Simulation summary

Compound, Case, Theory, Remark, Mean length of the stretching bonds [Å], Cartesian force constant between the bond's two atoms (along the bond) [eV/Å²]
α-cristobalite SiO2(101) with 2.4 OSiMe3 and 2.4 OH per nm², "band of the O-H stretch of OH bonded to Si (one mode per cell) at the reacting site before the step O-H* + SiMe3(NMe2) → O-SiMe3* + HNMe2, 1.6 nm² cell", r²SCAN+rVV10, one of several forms of this termination, 0.963, 49.6